Simulation summary

At the transition-state theory on r2SCAN+rVV10 level, tetrakis(dimethylamido)hafnium adsorbed on a full inhibitor layer of benzoic acid (bound by PhCOOH + OH* → C7H5O2* + H2O; 5.0 per nm²), less one molecule per cell, on amorphous HfO₂ surface bearing 6.7 OH groups per nm² (cell footprint 1.19 nm²) (remark: not checked against measurements; one patch of a glass that a learned potential made; with estimated vibrations) shows an Arrhenius E_des for intact molecular desorption at 250 °C of 0.64 eV, a log10(ν_des / s⁻¹) for desorption of the intact molecule at 250 °C of 19.1, a log10(k_des/s⁻¹) for molecular desorption at 150 °C of 11.4 and a log10(k_des/s⁻¹) for molecular desorption at 250 °C of 12.9.